Calculated properties

DFT (r2SCAN) gives AuBe$_{15}$Ge$_{16}$P$_{32}$ (space group P-4, #81) a magnetic moment of 0.00 μ_B/atom.
r2SCAN+rVV10 predicts that lanthanum diselenide (LaSe$_{2}$) (space group P2$_{1}$/c, #14) has a magnetic moment of 0.00 μ_B/atom.
r2SCAN+rVV10 gives thallium tin telluride (Tl$_{4}$SnTe$_{3}$) (space group I4/mcm, #140) a magnetic moment of 0.00 μ_B/atom.
DFT (r2SCAN) gives Co$_{14}$Pd intermetallic (space group P4$_{2}$/mnm, #136) a magnetic moment of 1.77 μ_B/atom.
DFT (r2SCAN) predicts that Sc3Rh2In3 (space group Cmcm) has a magnetic moment of 0.00 μ_B/atom.
DFT (r2SCAN) predicts that Li$_{2}$GeN$_{2}$ (space group P2$_{1}$/c, #14) has a magnetic moment of 0.00 μ_B/atom.
DFT (r2SCAN) gives lanthanum indium silicide (La$_{6}$InSi$_{2}$) (space group Immm, #71) (remark: the magnetic order is undecided) a magnetic moment of 0.08 μ_B/atom.
DFT (r2SCAN) gives beryllium gallium sulfide (BeGa$_{2}$S$_{4}$) (space group I-4, #82) a magnetic moment of 0.00 μ_B/atom.
DFT (r2SCAN) predicts that hafnium cobalt phosphide (HfCoP) (space group Pnma, #62) has a magnetic moment of 0.00 μ_B/atom.
DFT (r2SCAN) predicts that MnPtAl intermetallic (space group P6$_{3}$/mmc, #194) has a magnetic moment of 1.34 μ_B/atom.
DFT (r2SCAN) gives lead lanthanum oxide (PbLa$_{2}$O$_{2}$) (space group I4/mmm, #139) a magnetic moment of 0.00 μ_B/atom.
DFT (r2SCAN) gives Pu$_{2}$In intermetallic (space group P6$_{3}$/mmc, #194) a magnetic moment of 0.00 μ_B/atom.
DFT (r2SCAN) predicts that CuAsTe (space group Pnma, #62) has a magnetic moment of 0.00 μ_B/atom.
DFT (r2SCAN) predicts that sodium terbium selenide (NaTbSe$_{2}$) (space group R-3m, #166) (remark: 4f moments left out) has a magnetic moment of 0.00 μ_B/atom.
DFT (r2SCAN) gives Ti3PdZn2 (space group P4mm) (remark: the magnetic order is undecided) a magnetic moment of 0.04 μ_B/atom.
DFT-PBEsol predicts that scandium zirconium antimonide (ScZr$_{2}$Sb) (space group P4$_{2}$/mmc, #131) has a magnetic moment of 0.00 μ_B/atom.
r2SCAN+rVV10 predicts that silver magnesium tin sulfide (Ag$_{2}$MgSnS$_{4}$) (space group I-4, #82) has a magnetic moment of 0.00 μ_B/atom.
DFT (r2SCAN) gives LiGaSi$_{2}$O$_{6}$ clinopyroxene (space group C2/c, #15) a magnetic moment of 0.00 μ_B/atom.
DFT (r2SCAN) gives thallium tantalum sulfide (Tl$_{3}$TaS$_{4}$) (space group I-43m, #217) a magnetic moment of 0.00 μ_B/atom.
DFT (r2SCAN) gives Sc$_{2}$Ni$_{3}$Ir intermetallic (space group R-3m, #166) a magnetic moment of 0.00 μ_B/atom.
r2SCAN+rVV10 predicts that Pd3S8 (space group R-3) has a magnetic moment of 0.00 μ_B/atom.
r2SCAN+rVV10 predicts that Pb2TeCl2 (space group Pnma) has a magnetic moment of 0.00 μ_B/atom.
r2SCAN+rVV10 gives Ag8FeSb7S8 (space group Cm) (remark: the magnetic order is undecided) a magnetic moment of 0.13 μ_B/atom.
DFT (r2SCAN) gives α-PdBi$_{2}$ (space group C2/m, #12) a magnetic moment of 0.00 μ_B/atom.